Computed values

* ZrV2S (Cmcm): DFT (r2SCAN) density of states within about 0.2 eV of the Fermi level 0.530 states/eV per atom, shear modulus (Hill average) 106.5 GPa, Young's modulus (Hill average) 265.9 GPa, Poisson's ratio (Hill average) 0.249, longitudinal speed of sound in a polycrystal 7.087 km/s, transverse speed of sound in a polycrystal 4.099 km/s
* Sr5N2Se2 (C2/m, no. 12): DFT (LDA) mean electron effective mass 0.21 m_e
* AgCu4Sn (F-43m): SevenNet-l3i5 (machine-learned potential) volume 14.6 Å³/atom
* Co13Ir3 (P4/mmm, no. 123): DFT (r2SCAN) net magnetic moment 1.78 μB/atom